Computed values

Compound  Symmetry  Functional  Average atomic basin volume of nickel from Bader analysis [Å^3]  Average atomic basin volume of indium from Bader analysis [Å^3]
Ni$_{3}$In  Pmmn, #59  r2SCAN  12.0  14.6